Computed values

Mn2SrO4 in Pbcm, orthorhombic
functional: r2SCAN+U
mean electron mass: 2.90 electron masses